When the Au_Si–F_i center in diamond cubic elemental silicon (Fd-3m) (charge 0, spin 1, about Cs symmetry, nucleus: Si with 4 Si at 2.34 to 2.36 Å, 3.73 Å from the atom with the most spin, mean of 2 alike) is calculated with PBEsol on HSE06 geometries (remark: the ground state is unsure; the isotropic part lacks core polarization), the isotropic hyperfine interaction with the ²⁹Si nucleus is -12.7 MHz and the ²⁹Si anisotropic hyperfine parameter b (with A∥ = a + 2b) is -2.33 MHz.
When W on Si's site in 4H-SiC (P63mc) (4H polytype, charge 0, spin 1, on the quasi-cubic site of Si, about C3v symmetry, nucleus: Si with 4 C at 1.87 to 1.91 Å, 3.03 Å from the atom with the most spin, mean of 3 alike) is calculated with HSE06 (remark: the isotropic part lacks core polarization), the isotropic hyperfine interaction with the ²⁹Si nucleus is -34.5 MHz and the ²⁹Si anisotropic hyperfine parameter b (with A∥ = a + 2b) is -1.50 MHz.